Calculated properties

Formula & Case & Method & Remark & Result \\
\hline
methyl-terminated amorphous SiO$_{2}$ with residual OH (2.8 Si-CH$_{3}$ and 1.4 OH per nm²), a model of SiOCH & reaction O-H* + Ru(PhEt)(Et-chd) → O-Ru(PhEt)(Et-chd·H)* (Ru(PhEt)(Et-chd) = (1-ethyl-1,4-cyclohexadiene)(ethylbenzene)ruthenium) at a full inhibitor layer of acetic acid (bound by AcOH + OH* → C2H3O2* + H2O; 0.7 per nm²), 1.45 nm² periodic slab, gas held at 10 Pa & transition-state theory on rev-vdW-DF2//r²SCAN+rVV10 & not checked against measurements; crowded by its periodic images; one patch of a glass that a learned potential made; the slab may have a lower form; with estimated vibrations & Arrhenius activation energy of the reaction from the adsorbed state (250 °C) 1.89 eV; log10 of the rate constant of the reaction from the adsorbed state in s⁻¹ (250 °C) -5.6; log10 of the forward rate per site in s⁻¹, ignoring the reverse reaction (250 °C) -14.6 \\
clean W(110) & reaction HfCp(NMe2)3 → C11H22HfN3* + H* (by C-H scission; HfCp(NMe2)3 = (cyclopentadienyl)tris(dimethylamido)hafnium) at a full inhibitor layer of butanethiol (bound by BuSH → C4H9* + S* + ½ H2; 2.7 per nm²), 1.48 nm² periodic slab, gas held at 10 Pa & transition-state theory on optB88-vdW//r²SCAN+rVV10 & not checked against measurements; an unconfirmed saddle; the inhibitors move aside, over an unknown barrier; with estimated vibrations & Arrhenius activation energy of the reaction from the adsorbed state (250 °C) 1.36 eV; log10 of the rate constant of the reaction from the adsorbed state in s⁻¹ (250 °C) -4.9; log10 of the reverse rate constant in s⁻¹ (250 °C) 3.3; log10 of the reaction probability per collision (250 °C) -14.1 \\
clean Ru(0001) & reaction Ru(cymene)(chd) → C16H21Ru* + H* (by C-H scission; Ru(cymene)(chd) = (1,3-cyclohexadiene)(p-cymene)ruthenium) at a full inhibitor layer of bis(dimethylamino)dimethylsilane (bound by SiMe2(NMe2)2 → SiC6H17N2* + ½ H2; 1.9 per nm²), 1.57 nm² periodic slab, gas held at 10 Pa & transition-state theory on optB88-vdW//r²SCAN+rVV10 & not checked against measurements; an unconfirmed saddle; the inhibitors move aside, over an unknown barrier; with estimated vibrations & Arrhenius activation energy of the reaction from the adsorbed state (250 °C) 1.97 eV; log10 of the rate constant of the reaction from the adsorbed state in s⁻¹ (250 °C) -6.7; log10 of the reverse rate constant in s⁻¹ (250 °C) 8.5; log10 of the reaction probability per collision (250 °C) -17.5 \\
silicon (100) surface, 2×1 dimer reconstruction, with one hydrogen atom on each dimer atom & reaction Mo(MeCp)(CO)2(NO) → Mo(MeCp)(CO)(NO)* + CO (Mo(MeCp)(CO)2(NO) = dicarbonyl(methylcyclopentadienyl)(nitrosyl)molybdenum), 1.18 nm² periodic slab, gas held at 10 Pa & transition-state theory on HSE06-D3(BJ)//r²SCAN+rVV10 & r2SCAN+rVV10 missed its lab check on sticking probabilities & Arrhenius activation energy of the reaction from the adsorbed state (250 °C) 1.48 eV; log10 of the rate constant of the reaction from the adsorbed state in s⁻¹ (250 °C) -1.5; log10 of the reverse rate constant in s⁻¹ (250 °C) 2.9; log10 of the reaction probability per collision (250 °C) -13.5 \\